Computed values

Crystal; Symmetry; Case; Functional; Remark; Enthalpy of formation [eV/atom]; experiment
NbTi₂S₂Se₄; P3m1; -; PBE; doubtful: it includes the strain energy of another functional's geometry; -1.1; -
ZrTaNb₂N₄ (zirconium tantalum niobium nitride); P3m1; -; PBEsol; -; -1.4; -
HfVN₂ (hafnium vanadium nitride); P-6; -; PBEsol; -; -1.4; -
Sc-Au-Zn compound ScAuZn; Cmcm; -; PET-OMat-S (machine-learned potential); -; -0.6; -
Pb2BiNbO6; P4/mmm; -; PBE; -; -1.4; -
Pb₂TiVO₆ (lead titanium vanadium oxide); P4/mmm; -; r²SCAN; -; -2.3; -
LaY₃O₆ (lanthanum yttrium oxide); Pm; -; MACE-MPA-0 (machine-learned potential); -; -3.6; -
CsCl-type PdCa; -; -; r²SCAN; -; -0.7; -
InGaAlP₃ (indium gallium aluminum phosphide); P3m1; -; r²SCAN; -; -0.5; -
L12 GaFe₃; Pm-3m; -; SevenNet-l3i5 (machine-learned potential); -; -0.2; -
InAlSn₄P₂ (indium aluminum tin phosphide); P-6m2; -; PBEsol; -; 0.0; -
InB7P8; Pmm2; -; r²SCAN+D3(BJ); -; 0.1; -
PbGeF8; C2/m; -; PET-MAD-S 1.6+D3(BJ) (machine-learned potential); -; -2.3; -
Nb₂S₅ (niobium sulfide); Pmmn; -; SevenNet-0 (machine-learned potential); -; -0.7; -
Nd-Fe-Sn compound NdFeSn; Amm2; -; PBE; -; -0.2; -
Ge₂ScSbTe₅; R3m; -; rev-vdW-DF2; -; -0.4; -
Y₂GeSiO₇; C2/m; ordering with C2/m symmetry, 0% of pairs unlike; PBE; doubtful: it includes the strain energy of another functional's geometry; -2.8; -
YHfFe4; F-43m; -; LDA; doubtful: it includes the strain energy of another functional's geometry; -0.2; -
CsAgCl₂ (cesium silver chloride); P-3m1; -; PW91; -; -1.3; -
ordered Cd₀.₂Hg₀.₈Se; I-4m2; -; PBEsol; -; -0.3; -
Au-Cu-Sn compound Au₃CuSn₂; Immm; -; r²SCAN; -; -0.1; -
La₂RuAlO₆ (lanthanum ruthenium aluminum oxide); I4/m; -; MS2; doubtful: it includes the strain energy of another functional's geometry; -2.9; -
W-Al compound WAl₅; P6₃22; -; PET-OMat-S (machine-learned potential); -; -0.2; -
wurtzite HgTe; P63mc; -; PBE; -; -0.2; HgTe (F-43m): formation enthalpy = -33.9 kJ/mol (298 K)
Fe-Co-Pt compound Fe₆CoPt; P4/mmm; -; PBEsol; -; 0.0; -
ilmenite-type manganese metastannate; R-3; -; PBE+U; -; -2.1; -
Zr-Cd compound Zr₂Cd; I4/mmm; -; PET-OMAD-S (machine-learned potential); -; -0.2; -
Re₂ScSiC; Cmcm; -; PET-OMat-S (machine-learned potential); -; -0.3; -
manganese monoselenide (MnSe); P6₃/mmc; -; PBE+rVV10L; not the ground state; -0.3; MnSe (α, Fm-3m): formation enthalpy = -177.9 kJ/mol (298 K)
MnLaYO₄ (manganese lanthanum yttrium oxide); I4mm; -; LDA; doubtful: it includes the strain energy of another functional's geometry; -3.0; -
TiSiO4; Cc; -; MACE-MPA-0 (machine-learned potential); -; -3.0; -
Cu₂InAlO₄ (copper indium aluminum oxide); P-3m1; -; PBE; -; -1.5; -